Formula	System	Theory	Remark	RA_doped − RA_clean [fΩ m²]	ASR (area-specific resistance) [fΩ m²]	Mean electron reflectivity [%]	Areal Landauer conductance [×10¹⁵ S/m²]
scandium at the (110) twist boundary (Σ3) of bcc molybdenum	substitutional (Mo replaced), solute loading 1.19 atoms per nm²	PBEsol + Landauer transport	the same calculation in r2SCAN missed its lab check on pure metals' clean boundaries; the solute hardly binds there; the solute's site lies off the boundary plane; the solute changed the boundary's structure; may not be converged	0.094	0.835	50.0	0.5986